DFT results

(001) K2NiF4-type Ba2SnO4 surface, slab thickness = 6.6 Å by DFT-PBEsol → conduction band minimum below the vacuum level 1.3 eV
(10-10) Al6SbAs5 surface (space group P31m, trigonal), slab thickness = 12.2 Å by DFT-PBE → conduction band minimum below the vacuum level 3.7 eV
(11-20) KCaCO3F surface (space group P-6m2, hexagonal), slab thickness = 12.9 Å by vdW-DF2 → conduction band minimum below the vacuum level 2.0 eV
Bi3AsSe6 (space group Cm, monoclinic), nanosheet, thickness of 2 layers by DFT (LDA) (remark: doubtful) → conduction band minimum below the vacuum level 5.2 eV
ZnSnI5Br, nanosheet by DFT-PBEsol (remark: doubtful) → conduction band minimum below the vacuum level 5.1 eV
HgCdSTe (space group P3m1), (11-20) surface, 6.5 Å film by WC → conduction band minimum below the vacuum level 3.7 eV
Li2TeO3 (space group C2/c, monoclinic), nanosheet, thickness of 2 layers by PBE+D3(BJ) → conduction band minimum below the vacuum level 2.1 eV
SnSSe (space group P3m1, trigonal), nanosheet, 1L by PBE+D3(BJ) (remark: doubtful) → conduction band minimum below the vacuum level 5.1 eV